DFT results

We ran r2SCAN+U on Li2GaMoO4 (Cc) and found that its largest atom-resolved magnetic moment is 1.62 μB, its net magnetization is 0.00 T and its energy gain of the FM state over the most stable alternative spin configuration is -445 meV per magnetic atom.
When Bi2FeGaO6 (C2/m) is calculated with r2SCAN+U, the volume is 14.3 Å³ per atom.